First-principles data

According to r²SCAN, Hg₂Zn₃S₂Te₃ (R3m, no. 160) has a mass density of 6.321 g/cm³, a mean NN distance of 2.554 Å, an a-axis length of 4.259 Å, a unit-cell parameter c of 52.40 Å and an average nearest-neighbor distance at the 4-coordinate Hg site of 2.682 Å.
According to r²SCAN, Rh₅Sn (R32, no. 155) has a mass density of 11.95 g/cm³, a mean NN distance of 2.709 Å, an a-axis length of 4.780 Å, a unit-cell parameter c of 13.34 Å and an average nearest-neighbor distance at the 12-coordinate Rh site of 2.747 Å.
At the r²SCAN level, BeZn₂OTe₂ (P6₃mc, no. 186) shows a mass density of 5.418 g/cm³, a mean NN distance of 2.161 Å, an a-axis length of 3.978 Å, a unit-cell parameter c of 18.38 Å and an average O-site bond length (first coordination sphere) of 1.524 Å.
According to r²SCAN, CrCo₃Ni (Cm, no. 8) (remark: doubtful) has a mass density of 8.626 g/cm³, a mean NN distance of 2.452 Å, an a-axis length of 7.858 Å, a b lattice parameter of 3.546 Å, a unit-cell parameter c of 5.569 Å and an interaxial angle β in the conventional cell of 134.5 deg.
According to r²SCAN, Co₄HfZrGe₄ (Cmmm, no. 65) has a mass density of 9.266 g/cm³, a mean NN distance of 2.414 Å, an a-axis length of 5.353 Å, a b lattice parameter of 9.957 Å, a unit-cell parameter c of 5.353 Å and a mean interatomic distance between zirconium and its 16 nearest neighbouring atoms of 3.033 Å.
At the r²SCAN level, AlB2-type YB₂ (P6/mmm, no. 191) shows a mass density of 5.036 g/cm³, a mean NN distance of 2.175 Å, an a-axis length of 3.301 Å, a unit-cell parameter c of 3.863 Å and a mean interatomic distance between yttrium and its 12 nearest neighbouring atoms of 2.713 Å. As measured, it has a density of 5.05 g/cm³ (AlB2 type, calculated from lattice parameters) and a = 3.298, c = 3.843 Å (hexagonal).
According to HSE06, YAl₂GaN₄ (Pm, no. 6) has a mass density of 4.501 g/cm³, a mean NN distance of 1.927 Å, an a-axis length of 5.248 Å, a b lattice parameter of 3.284 Å, a unit-cell parameter c of 5.751 Å and an interaxial angle β in the conventional cell of 90.68 deg.
At the r²SCAN level, Au₂Ni₂AsP (P4mm, no. 99) shows a mass density of 11.37 g/cm³, a mean NN distance of 2.404 Å, an a-axis length of 3.948 Å, a unit-cell parameter c of 5.781 Å and an average Au-site bond length (first coordination sphere) of 2.896 Å.
At the r²SCAN level, Ti₈FeRuPd₂ (I4/mmm, no. 139) shows a mass density of 6.833 g/cm³, a mean NN distance of 2.671 Å, an a-axis length of 4.306 Å, a unit-cell parameter c of 19.73 Å, a mean interatomic distance between ruthenium and its 8 nearest neighbouring atoms of 2.617 Å and a mean interatomic distance between iron and its 8 nearest neighbouring atoms of 2.617 Å.
According to r²SCAN, Cs₂TaSCl₅ (I4mm, no. 107) has a mass density of 3.837 g/cm³, a mean NN distance of 2.659 Å, an a-axis length of 7.277 Å, a unit-cell parameter c of 10.72 Å and an average nearest-neighbor distance at the 12-coordinate Cs site of 3.696 Å.
At the GGA-PBEsol level, LaCoPtAs₂ (I-4m2, no. 119) shows a mass density of 9.860 g/cm³, a mean NN distance of 2.592 Å and a mean interatomic distance between platinum and its 4 nearest neighbouring atoms of 2.440 Å.
At the r²SCAN level, Hf3TaTi6Ir2 (R3m) shows a mass density of 10.89 g/cm³, a mean NN distance of 2.713 Å, an a-axis length of 5.462 Å, a unit-cell parameter c of 24.56 Å, a mean interatomic distance between tantalum and its 16 nearest neighbouring atoms of 3.137 Å and a mean interatomic distance between hafnium and its 16 nearest neighbouring atoms of 3.156 Å.